{"formula": "Ba3P4", "sg": "Fdd2", "xc": "r2SCAN+rVV10", "energy offset between the first and second valence bands [eV]": 0.21}
{"formula": "Fe6O5F7", "sg": "P1", "xc": "r2SCAN+U", "C24 [GPa]": -16.7, "C25 [GPa]": -10.2, "C26 [GPa]": -7.8, "C34 [GPa]": -14.1, "C35 [GPa]": -4.8, "C36 [GPa]": -4.0}
{"formula": "IrNi", "sg": "Pnma", "xc": "r2SCAN meta-GGA", "D(E_F) [per eV per atom]": 1.17}
{"formula": "RbC2N2I3", "sg": "Pmmn", "xc": "r2SCAN+rVV10", "4p orbital population per Rb atom (occupied states)": 6.0, "occupied Rb 4p band center relative to the valence band maximum [eV]": -9.52, "2p orbital population per C atom (occupied states)": 2.3, "occupied C 2p band center relative to the valence band maximum [eV]": -3.99, "2p orbital population per N atom (occupied states)": 3.6, "occupied N 2p band center relative to the valence band maximum [eV]": -3.63}
{"formula": "GdCsSe2", "sg": "R-3m", "xc": "r2SCAN+rVV10", "magnetic moment [μ_B/atom]": 0.00}
{"formula": "Mg3CaGeN4", "sg": "Cm", "xc": "r2SCAN meta-GGA", "electron effective mass m* [m_0]": 0.27}
{"formula": "MgY2N", "sg": "P6_3/mmc", "xc": "r2SCAN meta-GGA", "magnetic moment [μ_B/atom]": 0.00}
{"formula": "Zn3CaBa2Ge4", "sg": "P-4m2", "xc": "r2SCAN meta-GGA", "⟨ε_2^inter⟩ (800–2500 nm)": 18}
{"formula": "Ta2Fe5SiB2", "sg": "P4/mbm", "xc": "r2SCAN meta-GGA", "D(E_F) [per eV per atom]": 0.29}
{"formula": "Cu2C4N2H3SCl", "sg": "P-1", "xc": "HSE06 hybrid DFT", "theoretical band gap E_g [eV]": 2.21}
{"formula": "AlGa8", "sg": "P-1", "xc": "r2SCAN meta-GGA", "shear modulus [GPa]": 19.0, "modulus of elasticity in tension [GPa]": 51.6, "Poisson's ratio": 0.36, "mass density [g cm⁻³]": 5.96, "bulk modulus [GPa]": 59.8, "universal anisotropy index A^U": 2.1}
{"formula": "Ga5As3Te3", "sg": "Pmm2", "xc": "r2SCAN+rVV10", "mean atomic volume [A^3/atom]": 26.1}
{"formula": "Ga2Pd2CaSr", "sg": "P-3m1", "xc": "r2SCAN meta-GGA", "average partial charge on strontium by Bader partitioning [e]": 1.39, "average partial charge on calcium by Bader partitioning [e]": 1.39, "average partial charge on palladium by Bader partitioning [e]": -1.22, "average partial charge on gallium by Bader partitioning [e]": -0.18}
{"formula": "Ca2B5O9Br", "sg": "Pnn2", "xc": "r2SCAN meta-GGA", "m*_DOS (electrons) [m_0]": 0.63, "effective conduction band density of states (300 K) [cm^-3]": 1.3e+19, "energy offset of the second conduction band from the first [eV]": 0.36, "hole eff. mass [m_0]": 7.0, "density-of-states mass m_d* for holes [m_0]": 6.5, "effective density of states in the valence band at 300 K [cm^-3]": 4.1e+20}
{"formula": "Sn2Mg6Si", "sg": "Immm", "xc": "r2SCAN+SOC", "energy separation between the VBM and the split-off band [eV]": 0.34, "spin-orbit-induced spin splitting in the valence band [meV]": 0.00, "VB spin-splitting coefficient α [eV Å]": 0.00, "conduction-band spin splitting [meV]": 0.00, "spin-splitting coefficient α for conduction electrons [eV Å]": 0.00}
{"formula": "Bi2Sn2Au3", "sg": "C2/m", "xc": "r2SCAN+rVV10", "average Bader volume per Au atom [Å³]": 24.5, "average Bader volume per Sn atom [Å³]": 24.7, "average Bader volume per Bi atom [Å³]": 27.6}